Calculated properties

* surface step AlH₃* + CuCl* → AlH₃Cl* + Cu* on the aluminum-terminated (001) face of θ-CuAl₂: optB88-vdW//rev-vdW-DF2 (remark: the same calculation in rev-vdW-DF2 missed its lab check; the saddle is only one stage's, and another may be higher; DFT didn't follow the whole path) activation energy relative to the separately adsorbed reactants 0.44 eV
* hydroxylated (-111) surface of monoclinic HfO₂, bearing 2.3 terminal and 2.3 bridging OH groups per square nanometre, reaction O-H* + HfCp2Cl2 → O-Hf(C5H5)2Cl* + HCl (first ligand exchange), 1.31 nm² cell: RPBE//r²SCAN+rVV10 (remark: r2SCAN+rVV10 missed its lab check on barriers; a higher saddle may lie on the way; a lower path may exist; no saddle was found; the reference surface relaxed to a lower form; the surface rearranged as it relaxed) energy barrier measured from the start of the path 0.78 eV
* bare AlN(10-10), C atom (bonded to 3 H and Al, and to Al of the surface) of intact adsorbed AlMe3, coverage 1.08 per nm²: r²SCAN ΔSCF on r²SCAN+rVV10 geometries (remark: its lab check passed, but had no case like this; at best metastable, as a reacted form is lower) C 1s core-level binding energy (CLBE, from the surface's pre-adsorption vacuum level, aligned to one measured peak) 288.84 eV
* B substituting for Se in free-standing monolayer 2H-WSe₂: HSE (remark: a lower bound, as the guest's own compounds aren't counted; not checked against measurements) W-rich formation energy for charge state q = 0, with boron supplied from α-B 2.57 eV, Se-rich formation energy for charge state q = 0, with boron supplied from α-B 3.54 eV
* gas-phase reaction HfCl4 + Si(OCH3)(OSiH3)3 → Hf(OSi(OSiH3)3)Cl3 + CH3Cl, second reactant: a molecular model of a methoxy group; surface modeled: silica: transition-state theory with Eckart tunneling on PW6B95-D3(BJ)//ωB97X-D3(BJ) (remark: not checked against measurements; another of the model's groups binds in the highest saddle, which may lie too low) decadic logarithm of the reaction rate constant in cm³ per molecule per second at 100 °C in the high-pressure limit -34.8, decadic logarithm of the reaction rate constant in cm³ per molecule per second at 200 °C in the high-pressure limit -30.9, decadic logarithm of the reaction rate constant in cm³ per molecule per second at 300 °C in the high-pressure limit -28.3, decadic logarithm of the reaction rate constant in cm³ per molecule per second at 400 °C in the high-pressure limit -26.5
* low-density amorphous structure of InGaZnO₄ at 5.24 grams per cubic centimetre, Ga atom (neighbours O at 1.80, 1.85, 1.87 and 1.99 Å; nearest metal Zn at 2.86 Å; 2.53 Å from the defect) at an O vacancy (charge +2; the missing O was bonded to 1 In, 1 Ga and 1 Zn; nearest metals In at 1.8 Å, Zn at 2.1 Å, Ga at 2.5 Å, Zn at 2.8 Å and Zn at 3.1 Å): r²SCAN (remark: such values missed their lab check; a learned potential made the glass; includes a lasting rearrangement of the glass) ⁷¹Ga C_Q 33.7 MHz, electric field gradient asymmetry parameter 0.60
* ScAl7N8 [Cm], Co on Sc's site, an ordered alloy: r²SCAN (remark: this charge state isn't settled) Bader charge of the Co atom in charge state +1 1.46 e
* 1T-HfS2 [P-3m1], Zn on Hf's site: r²SCAN+rVV10 d_min(Zn–S), q = 0 2.28 Å, Zn off-site displacement, q = 0 0.96 Å, d_min(Zn–S), q = -2 2.54 Å, Zn off-site displacement, q = -2 0.03 Å
* gas-phase ion-pair formation e⁻ + SiF(NMe2)2 → Si(NMe2)2⁺ + F⁻ + e⁻: ωB97M-V//ωB97X-D3(BJ) (remark: not checked against measurements) thermochemical threshold Eth(0 K) 8.75 eV
* rs-MgO (16-f.u. supercell, 1 Mg replaced with Be), (111) film clamped to the lattice of NbN, space group Cm, pseudocubic axes a ≤ b ≤ c: r²SCAN+rVV10 (remark: not checked against measurements) cell length a 4.300 Å, unit-cell edge length b 4.312 Å, lattice parameter c 4.312 Å, V/Z 19.91 Å^3, maximum lattice angle deviation from 90° 2.9 deg
* aqueous [Ba(OH)(H₂O)₇]⁺ ion, distorted dodecahedral, singlet: ωB97M-V/SMD//B3LYP-D4 with no outer waters bond order between barium and coordinated OH⁻ from Wiberg analysis 0.06, Ba–H₂O Wiberg bond order (highest value) 0.04
* gas-phase reaction InMe3(OMe2) → InMe3 + Me2O: a collision-limit estimate on PBE0-D3(BJ) (remark: not checked against measurements; at the collision or kT/h limit) log10 of the upper limit to the high-pressure-limit rate constant (s⁻¹) at 300 °C 13.1
* HCl adsorption on fluorinated bixbyite In₂O₃(111), bridging F coverage 3.4 nm⁻², coverage 0.56 per nm², intact: r²SCAN+rVV10 (remark: at best metastable, as a reacted form is lower in r2SCAN+rVV10) E_def(surface) 0.05 eV, adsorbate deformation energy 0.00 eV, interaction energy between the distorted adsorbate and distorted surface -0.30 eV, nonlocal vdW term of the adsorption energy -0.12 eV, ΔZPVE upon adsorption 0.04 eV, highest normal-mode wavenumber of the adsorbate in the harmonic approximation 2931 cm-1
* substrate-free (-201) film of beta-Ga₂O₃ (C2/m) made up of 6 cationic layers, indexed on a 12.2 × 3.0 × 5.8 Å cell, 2×1 cell, with 1 × (3 O replaced by 2 N) on each face per 45 Å² cell: r²SCAN+rVV10 (remark: not checked against measurements) avg. bond length (cation layer no. 1 from the surface, top/bottom avg.) 1.922 Å, avg. bond length (cation layer no. 2 from the surface, top/bottom avg.) 1.894 Å, avg. bond length (cation layer no. 3 from the surface, top/bottom avg.) 1.935 Å
* Ru(0001), with a quarter layer of O in hcp hollows (2×2), F atom (bonded to C; one of 3 alike) of intact adsorbed CF3COOH, coverage 0.99 per nm²: PBEsol ΔSCF on r²SCAN+rVV10 geometries (remark: not checked against measurements; a charge-transfer final state, so the main line may lie higher) F 1s core-electron binding energy shift (ΔCEBE) relative to F bound to C in an isolated CF₃COOH molecule once the adsorbate-free substrate's work function is added -1.31 eV
* magnesium oxide [#225], vanadium substituting for Mg: r²SCAN with HSE06 band edges (remark: less sure for a partly filled d or f shell; the host's gap may be too narrow; this method missed its lab check) transition level ε(+2/+1) measured from the VBM 2.10 eV, transition level ε(+2/+1) measured down from the CBM 4.44 eV, transition level ε(+1/0) measured from the VBM 3.76 eV, transition level ε(+1/0) measured down from the CBM 2.78 eV
* Si4O5N2 on Si(001), Si atom (bonded to 2 O at 1.61 Å, 1 N at 1.72 Å and 1 S at 2.12 Å; bonded to the added S; 2.8 Å into the amorphous Si4O5N2 from the interface) at an N dangling bond (backed by two Si) with S in place of the N (charge 0; 4.8 Å into the amorphous Si4O5N2 from the interface) in a stack: PBEsol ΔSCF on HSE06 geometries (remark: atoms' shifts narrowly missed their lab check; one small model of the interface; the frozen core made Si's shifts 12% too large in test molecules; includes this model's interface dipole) Si 2p core-level shift relative to the mean binding energy inside defect-free Si 3.05 eV, Si 2p initial-state shift with respect to the average binding energy in the interior of the silicon without the defect 1.45 eV, final-state component of the Si 2p CLS (vs. defect-free Si interior average) 1.60 eV
* oxidative attack of aqueous HO₂⁻ on the Si–Ge bond of the SiHF₂–GeH₃ cluster model of SiGe, 3 further explicit waters, etchant at 1 mol/L, multistep oxidation: LC-ωPBE-D3(BJ)/SMD//B3LYP-D4 (remark: this method missed its lab check; the change with temperature is unreliable; ωB97M-V's barriers for Ge and SiGe are far above those from measured etch rates) log10 of the per-bond transition state theory rate in s⁻¹ at 80 °C in 1 M etchant 4.5
* hexagonal gallium nitride, interstitial Fe atom (Feᵢ), charge +3, spin 5/2, about C3v symmetry, nucleus: Ga with 4 N at 1.93 to 1.99 Å, 3.87 Å from the atom with the most spin, mean of 3 alike: DD-PBE0 on HSE06 geometries (remark: the isotropic part lacks core polarization) isotropic hyperfine parameter a(⁶⁹Ga) -2.39 MHz, b(⁶⁹Ga) (axial hf term, A∥ = a + 2b) 0.34 MHz
* isolated neutral F–F atom pair, lowest electronic state found, relative to the separate atoms: scalar-relativistic PBE0 (remark: not checked against measurements) interaction energy ΔE_int at 0.07 Å 10526.0 eV, interaction energy ΔE_int at 0.1 Å 6251.6 eV, interaction energy ΔE_int at 0.125 Å 4378.1 eV, interaction energy ΔE_int at 0.15 Å 3215.8 eV, interaction energy ΔE_int at 0.2 Å 1932.6 eV, interaction energy ΔE_int at 0.25 Å 1265.9 eV
* amorphous AlF₃, ligand transfer F* + AlCl(CH3)2 → Cl* + AlF(CH3)2, which hands Cl to a top Al atom (originally bonded to 5 F), 1.39 nm² cell: r²SCAN+rVV10 (remark: not checked against measurements; one site of one small amorphous model) energy of adsorption before the reaction step (negative if bound) -2.11 eV, energy change of reaction, separated reactants to products after desorption 0.11 eV, ΔE from separated reactants to adsorbed products, prior to desorption -1.23 eV, product desorption energy 1.34 eV
* AlH₂Cl* on Ir(111): RPBE//rev-vdW-DF2 (remark: the same calculation in rev-vdW-DF2 missed its lab check on binding energies; a bond is so stretched that an adsorbate may be little more than its pieces) G_ads (harmonic), 10 Pa, 200 °C -2.17 eV, G_ads (harmonic), 10 Pa, 300 °C -1.92 eV, G_ads (harmonic), 10 Pa, 400 °C -1.67 eV
* Ir(NO) + CO⁺ product channel in the gas-phase dissociation of Ir(CO)(NO)⁺: ωB97M-V//ωB97X-D3(BJ) (remark: not checked against measurements; unsure, as CCSD(T) disagrees; the double hybrid and the other functionals disagree) dissociation energy D_0 8.17 eV
* Ti(NMe2)4 adsorbed on a free monolayer of MoS2, coverage 0.72 per nm², intact: ωB97M-V//r²SCAN+rVV10 (remark: not checked against measurements) binding energy to the surface (negative if bound) -0.81 eV